Crystal & Symmetry & Functional & Remark & Result & experiment \\
\hline
Tl$_5$Te$_2$Br & I4/mcm, tetragonal & r2SCAN+rVV10 & has imaginary modes; may be too low, without LO-TO splitting & highest phonon frequency 116 cm-1 & - \\
Ba2Cr3As2O2 & I4/mmm & r2SCAN & - & highest phonon frequency 585 cm-1; mean phonon frequency 197 cm-1; Debye temperature of the mean phonon frequency 378 K; widest phonon gap 9 cm-1; zero point energy 36.7 meV/atom; isochoric specific heat at 298 K 0.334 J/(g K) & - \\
SiC & P63mc & r2SCAN & - & highest phonon frequency 978 cm-1; highest longitudinal phonon frequency at gamma 978 cm-1; mean phonon frequency 602 cm-1; Debye temperature of the mean phonon frequency 1156 K; widest phonon gap 112 cm-1; zero point energy 112.0 meV/atom & SiC (cubic, F-43m): zone-centre LO phonon = 972 cm⁻¹; SiC (phase not stated): Debye temperature = 1200 K (298 K) \\
MoO$_2$ & R3m, rhombohedral & r2SCAN+U+rVV10 & - & highest phonon frequency 762 cm-1; highest longitudinal phonon frequency at gamma 755 cm-1; mean phonon frequency 450 cm-1; Debye temperature of the mean phonon frequency 863 K; widest phonon gap 73 cm-1; zero point energy 83.7 meV/atom & - \\